r²SCAN run on hexagonal silicon(IV) oxide (SiO₂) (P6₃22), Nb incorporated on the Si sublattice (NbSi), 1 in every 12 substituted (remark: doubtful: the cell's symmetry or starting geometry may have kept it from a lower structure) finished: average of the 4 shortest interatomic distances from the doping site = 1.919 Å
r²SCAN run on SrCu3O4 (Pm-3n), Sb substituting for Cu, 1 in 12 (remark: doubtful) finished: average of the 4 shortest interatomic distances from the doping site = 2.154 Å
HSE run on monoclinic CdAg₄Ge₂S₇ (Cc), Sn incorporated on the S sublattice (SnS) (site 7 of 7), 1 in every 14 substituted finished: average of the 4 shortest interatomic distances from the doping site = 2.729 Å, relative change in volume per atom = 0.824 %
r²SCAN run on eulytine (bismuth orthosilicate), Ir incorporated on the Si sublattice (IrSi), 1 in every 6 substituted finished: average of the 4 shortest interatomic distances from the doping site = 1.914 Å, relative change in volume per atom = 1.368 %